Compound; Symmetry; Functional; Result
Ca2Mg5Zn2Al; P4/mbm; r2SCAN; "V_zz(Ca) 1.24 ×10²¹ V/m²; asymmetry parameter of the electric field gradient at Ca 0.81; modulus of the calcium nuclear quadrupole coupling e²Qq/h 1.22 MHz; Ca NQR frequency ν_NQR (highest line) 0.243 MHz; V_zz(Zn) -3.42 ×10²¹ V/m²; asymmetry parameter of the electric field gradient at Zn 0.59"
ScPt₉In₂; P4/mmm, tetragonal; r2SCAN; "V_zz(Sc) -0.26 ×10²¹ V/m²; asymmetry parameter of the electric field gradient at Sc 0.00; modulus of the scandium nuclear quadrupole coupling e²Qq/h 1.37 MHz; Sc NQR frequency ν_NQR (highest line) 0.294 MHz; V_zz(In) 0.71 ×10²¹ V/m²; asymmetry parameter of the electric field gradient at In 0.00"
In4As3P; Pmm2; r²SCAN+rVV10; "V_zz(P) 0.53 ×10²¹ V/m²; asymmetry parameter of the electric field gradient at P 0.72"
ErPdSn; P6̄2m, hexagonal; r2SCAN; "V_zz(Sn) 9.03 ×10²¹ V/m²; asymmetry parameter of the electric field gradient at Sn 0.62"
LaScNi₂Ga₂; P3̄m1, trigonal; r2SCAN; "V_zz(Ga) 9.72 ×10²¹ V/m²; asymmetry parameter of the electric field gradient at Ga 0.00; modulus of the gallium nuclear quadrupole coupling e²Qq/h 40.2 MHz; Ga NQR frequency ν_NQR (highest line) 20.1 MHz"
Nb₄VMo; P3̄m1, trigonal; r2SCAN; "V_zz(V) 0.29 ×10²¹ V/m²; asymmetry parameter of the electric field gradient at V 0.00; modulus of the vanadium nuclear quadrupole coupling e²Qq/h 0.367 MHz; V NQR frequency ν_NQR (highest line) 0.079 MHz; V_zz(Mo) -2.13 ×10²¹ V/m²; asymmetry parameter of the electric field gradient at Mo 0.00"
Y3Rh2Zn9; Immm; r2SCAN; "V_zz(Rh) 2.76 ×10²¹ V/m²; asymmetry parameter of the electric field gradient at Rh 0.84"
Tl2InCl3; Cmcm; r²SCAN+rVV10; "V_zz(Tl) -2.49 ×10²¹ V/m²; asymmetry parameter of the electric field gradient at Tl 0.84; V_zz(In) -10.5 ×10²¹ V/m²; asymmetry parameter of the electric field gradient at In 0.12; modulus of the indium nuclear quadrupole coupling e²Qq/h 196 MHz; In NQR frequency ν_NQR (highest line) 32.6 MHz"